First-principles data

r2SCAN run on amorphous-phase InGaZnO4, Ga atom (bonded to 4 O; 3.48 Å from the defect) at an O vacancy holding one H (charge -1; as H on metal; the missing O was bonded to 1 In, 1 Ga and 2 Zn; nearest metals Ga at 2.0 Å, In at 2.1 Å, Zn at 2.3 Å, Zn at 2.4 Å and In at 3.6 Å) (remark: not checked against measurements; a learned potential made the glass; it may ionize in a larger cell; metals trap two of the electrons, and in HSE06 such forms are almost never as stable as charge +1; without the cell's charged background, about 0.2 eV higher per unit of positive charge; with the core hole its sign may differ) finished: Ga 1s binding energy shift without final-state effects, relative to the Ga average in the defect-free film = 0.00 eV, Ga 1s binding energy shift in the initial-state approximation, relative to the same atom without the defect = 0.02 eV